DFT results

When trigonal Ga3N2As [P3m1] is calculated with PBEsol, the density of states within about 0.2 eV of the Fermi level is 0.146 states/eV per atom.
We ran HSE06 on tetragonal ordered PbSn0.5Si0.5As2 [I-4] (lattice fixed to that of Cd2SnSiAs4) and found that its density of states within about 0.2 eV of the Fermi level is 0.195 states/eV per atom.
When hexagonal Cu2Ni3La [P6/mmm] is calculated with HSE06, the density of states within about 0.2 eV of the Fermi level is 0.312 states/eV per atom.
We ran r2SCAN+D3(BJ)-ATM on tetragonal Ga2CuPd [P4/mmm] and found that its density of states within about 0.2 eV of the Fermi level is 0.206 states/eV per atom and its mean Fermi velocity is 11.45 10⁵ m/s.
We ran PBEsol+U on trigonal Zn2Pt2LaCa [P-3m1] (remark: doubtful) and found that its density of states within about 0.2 eV of the Fermi level is 0.538 states/eV per atom.
When tetragonal SnInCu2Pd2 [I4mm] is calculated with PBEsol, the density of states within about 0.2 eV of the Fermi level is 0.386 states/eV per atom.
When zinc blende indium bismuthide is calculated with PBEsol+D3(BJ), the density of states within about 0.2 eV of the Fermi level is 0.078 states/eV per atom.
When hcp iron [P63/mmc] ((11-20) biaxial strain, ε = +0.75%) is calculated with r2SCAN+rVV10, the density of states within about 0.2 eV of the Fermi level is 1.183 states/eV per atom, the mean Fermi velocity is 3.777 10⁵ m/s, the energy relative to the unstrained cell is 2.369 meV/atom and the mean in-plane stress, positive in tension is 5.008 GPa.
When trigonal Hf6CNO [P312] (uniaxial [1-100] strain of -4.5%, laterally clamped) is calculated with r2SCAN, the density of states within about 0.2 eV of the Fermi level is 0.600 states/eV per atom, the energy relative to the unstrained cell is 35.09 meV/atom and the uniaxial stress, positive in tension is -16.60 GPa.
When η-Sn4Au [Ccce] (uniaxial [001] strain of +0.8%) is calculated with HSE12+SOC, the density of states within about 0.2 eV of the Fermi level is 0.369 states/eV per atom, the energy relative to the unstrained cell is 0.353 meV/atom and the uniaxial stress, positive in tension is 0.616 GPa.
We ran LDA on orthorhombic PbTiZrS2 [Cmcm] and found that its density of states within about 0.2 eV of the Fermi level is 0.682 states/eV per atom.
When cubic Ir2HfMg [Fm-3m] is calculated with LAK, the density of states within about 0.2 eV of the Fermi level is 0.047 states/eV per atom.
When tetragonal Ir6WTa [P4/mmm] is calculated with PBEsol, the density of states within about 0.2 eV of the Fermi level is 0.421 states/eV per atom, the shear modulus (Hill average) is 236.5 GPa, the Young's modulus (Hill average) is 584.5 GPa, the elastic constant C11 is 704.3 GPa, the elastic constant C12 is 155.2 GPa and the elastic constant C13 is 243.9 GPa.
We ran HSE06 on orthorhombic ZrTa2C3 [Immm] and found that its density of states within about 0.2 eV of the Fermi level is 0.240 states/eV per atom.
When L12 Ir3Hf ([001], [110] shear strain component = +1.5%) is calculated with TPSS, the density of states within about 0.2 eV of the Fermi level is 0.684 states/eV per atom and the mean Fermi velocity is 4.932 10⁵ m/s.
We ran LAK on cubic Lu3MgO [Pm-3m] (lattice fixed to that of MgLa3O) and found that its density of states within about 0.2 eV of the Fermi level is 0.712 states/eV per atom.